First-principles data

MgNiPtS4Zn (P42mc) | r2SCAN+rVV10 | formation energy per atom -0.80 eV per atom
Co2MnSi (Imm2), (010) face | r2SCAN | surface energy γ 1.92 J/m2